First-principles data

[HSE06 on r2SCAN+rVV10 geometries] the 180° domain wall on (31-40) in wurtzite SiC, an IDB* with a kink every 3½ cells, whose step moves those kinks (remark: not checked against measurements; small changes of the gap are unreliable): calculated band gap (of a single domain, on the supercell's k-mesh) = 3.24 eV, calculated band gap (with the walls, on the supercell's k-mesh) = 3.29 eV, valence band edge relative to a single domain's = 0.01 eV, conduction band edge relative to a single domain's = 0.06 eV
[transition-state theory on HSE06-D3(BJ)//r2SCAN+rVV10] model native oxide of W: a-WO3, 4.1 OH nm⁻², bis(dimethylamino)dimethylsilane adsorbed, 1.46 nm² supercell (remark: not checked against measurements; one patch of a glass that a learned potential made): log10 of the rate constant of molecular desorption in s⁻¹ (150 °C) = 11.5
[DFT-r2SCAN] amorphous In-Ga-Zn oxide (In:Ga:Zn = 10:1:1), O atom (bonded to 4 In; 2.99 Å from the defect) (the lower in shift of 2 such) at interstitial H (charge -1; as H on metal; nearest metals In at 1.8 Å, In at 2.1 Å, Ga at 2.9 Å, In at 3.6 Å and In at 3.7 Å) (remark: not checked against measurements; a learned potential made the glass; usually not the lowest form at this charge; without the cell's charged background, about 0.2 eV higher per unit of positive charge; with the core hole its sign may differ): initial-state O 1s binding-energy shift (relative to its element's mean in the defect-free film) = -0.35 eV, initial-state O 1s binding-energy shift (relative to the same atom without the defect) = 0.04 eV
[HSE06 + Boltzmann transport with a constant mean free path] NiAs-type ScTe, r2SCAN-relaxed structure (remark: not checked against measurements; without dispersion, so weakly bound layers or chains may lie too far apart): transverse orbital magnetoresistance Δρ/ρ (averaged over three axes, with field times mean free path at 100 T nm) = 0.55 %, transverse orbital magnetoresistance Δρ/ρ (averaged over three axes, with field times mean free path at 1000 T nm) = 25 %, longitudinal orbital magnetoresistance Δρ/ρ (averaged over three axes, with field times mean free path at 100 T nm) = 0.26 %, longitudinal orbital magnetoresistance Δρ/ρ (averaged over three axes, with field times mean free path at 1000 T nm) = 11 %
[r2SCAN+rVV10] free-standing (001) slab of polar orthorhombic (Pca21) HfO2 with 6 cation layers, polar c axis, 1 HF adsorbed on each surface per 26 Å² cell, surfaces labeled by the as-cut polarization (remark: not checked against measurements; the film left that phase as it relaxed, and what it became depends on the search): mean bond length of OH bound to 2 cations (at the polarization's positive face) = 2.12 Å, mean Bader charge of OH bound to 2 cations (at the polarization's positive face) = -0.65 e
[rev-vdW-DF2] α-SiO2(0001) (quartz) bearing 9.7 geminal Si-OH groups per nm², ordered monolayer of the aminosilane C16H21NSi (O-H* + R-SiMe2(NMe2) → O-SiMe2R* + HNMe2, R = biphenyl-4-yl), grafting density 2.44 molecules/nm², 2 per simulation cell (remark: this kind of calculation missed its lab check; such tilts were far too large; includes a rearrangement of the surface): mean tilt of the tails from the surface normal = 55 degrees
[HSE06 on r2SCAN geometries] amorphous indium gallium zinc oxide with an atomic ratio of In:Ga:Zn = 1:3:6, Zn atom (bonded to 4 O at 1.92 to 2.03 Å), defect-free, melt-quenched sample 2 (remark: such values missed their lab check; a learned potential made the glass): quadrupole coupling C_Q of ⁶⁷Zn = -17.2 MHz
[HSE06 on r2SCAN+rVV10 geometries] a 5-layer stack of BN in Ab Ca Ab Bc Cb stacking, sites lettered from the bottom, anions in capitals (remark: not checked against measurements): calculated band gap = 5.44 eV
[DFT-PBEsol] SrPt3Al2 in P6/mmm (remark: not checked against measurements; the lattice has imaginary phonons at 295 K in one or more functionals): Fermi surface area summed over both spins = 19.7 Å⁻², mean Fermi velocity = 9.68 ×10⁵ m/s, density of states at the Fermi level = 0.262 states/(eV atom)
[r2SCAN+rVV10] a free-standing (001) film of 6 cation layers cut from polar orthorhombic (Pca21) ZrO2, polar axis c, with 3 H2O taken up on each face per 27 Å² cell, faces named by its polarization as cut (remark: not checked against measurements): energy of the crystal that it was cut from relative to the bulk monoclinic (P21/c) phase = 34.8 meV per cation
[DFT-PBEsol] TiO2 in the rutile structure, epitaxial (110) film at -1% misfit strain, orthorhombic Imma (remark: not checked against measurements): calculated band gap = 1.90 eV
[PBEsol on HSE06 geometries] AlN, H_{i}–N_{i} center, charge +1, spin 1/2, about C1 symmetry, nucleus: N with 4 Al at 1.85 to 1.90 Å, 2.77 Å from the atom with the most spin: isotropic ¹⁴N hyperfine coupling a = 3.73 MHz, axial ¹⁴N hyperfine coupling b (A∥ = a + 2b) = 1.63 MHz, quadrupole coupling eQVzz/h of ¹⁴N = -0.40 MHz, net spin on the atom (in its Voronoi cell) = 0.029 electrons